PaB12(11-21) surface (P6_3/mmc, #194) / r²SCAN / vacuum work function 4.54 eV
kesterite Cu2ZnSiS4 (I-4, #82), temperature: 600, bands: hse06, doping: 21 / Boltzmann transport at a constant relaxation time (r2SCAN's bands fitted to HSE06's, with spin-orbit coupling) / peak thermoelectric power factor (PF) for holes at 600 K with a constant relaxation time of 10 fs 55.6 μW/(cm K²) / maximum p-type power factor along the best axis at 600 K (τ = 10 fs) 57.3 μW/(cm K²) / p-type power factor anisotropy at 600 K (best-axis peak over worst-axis value at the same doping) 1.1
Ga7GeAs3S4 (R3m, #160) / r2SCAN+rVV10 / G-modulus 40 GPa / Young's modulus E 98 GPa
SrCaCo2N2 (P-4m2, #115), temperature: 300 / Boltzmann equation in r2SCAN / mean phonon Γ/ω (r2SCAN, 300 K) 1.0 % / r2SCAN BTE coherent share of κ_lat at 300 K 1.35 %
KNbS2 (P6_3/mmc, #194) / G0W0 from r2SCAN, with spin-orbit coupling where it matters, at 300 K / DOS mass of electrons mde from G0W0 quasiparticle bands 3.57 m_0
MgVN2(111) surface (P2/c, #13) / r²SCAN / IP 3.26 eV
HgNiPtO4 (P4122) / r2SCAN+U / atomic volume 12.4 Å³/atom
tri-α-PbO2-type ZnTa2O6 / r²SCAN / calculated electronic band gap 3.53 eV [experiment: band gap 4.36 eV]
CaGdTiTaO7 (Imma), (011) surface / r²SCAN / surface formation energy 1.33 J/m2
Fe2CoNi (Fm-3m, #225) / r²SCAN / largest site-resolved magnetic moment 3.12 μ_B / μ0M 2.23 T / magnitude of the spin polarisation of the Fermi-level density of states 79 % / energy of the lowest non-ferromagnetic order relative to the ferromagnetic state 166 meV per magnetic atom
ScHf4MoTc2O (P4/mmm, #123) / r²SCAN / mass density 11.66 g/cm^3 / decomposition energy (negative if stable) 74 meV/atom / cohesion energy 6.52 eV atom⁻¹ / N(EF) 0.74 per eV per atom
Cs4TlZr7Ti4Nb7O42 (P1, #1) / r2SCANh (remark: without LO-TO splitting) / maximum zone-center phonon frequency (no LO-TO splitting) 948 cm^-1
GeVO4 (I41md) / r2SCAN+U / atomic volume 9.6 Å³/atom
W2SiS6 (Aem2, #39) / r2SCAN+rVV10 / G-modulus 20 GPa / Young's modulus E 49 GPa
Cu3SnO4 (C2/m, #12) / r2SCAN+U (remark: with a line 92% as strong at 421 cm⁻¹) / wavenumber of the most intense infrared absorption band 623 cm^-1
(SF3)(BF4) (Pnma, #62) / r²SCAN / calculated direct band gap 6.02 eV